Simulation summary

We ran r2SCAN shifted to the HSE06 gap on rhombohedral aluminum nitride in R3m and found that its direct absorption onset at α = 1 μm⁻¹ is 5.62 eV, its calculated offset of the absorption onset above the band gap is 0.51 eV, its direct absorption onset at α = 10 μm⁻¹ is 6.23 eV, its absorption coefficient at 589 nm from direct transitions is 0.00 per μm and its photovoltaic efficiency limit of a 0.5 μm film from direct optical transitions is 0.0 %.

When CaAg5Al7 in Imm2 is calculated with r²SCAN, the CIELAB lightness L* is 85, the colour parameter a* is 1, the yellowness (b*) is -1 and the chroma C* is 2.